Crystal & Space group & Method & Density [g/cm³] & Mean distance to the nearest neighbour [Å] & Lattice constant a [Å] & Lattice constant c [Å] & Mean distance from the Na site to its 14 nearest neighbours [Å] \\
\hline
SnNaAs & R3m & r²SCAN & 4.361 & 2.828 & 4.012 & 17.75 & 3.631 \\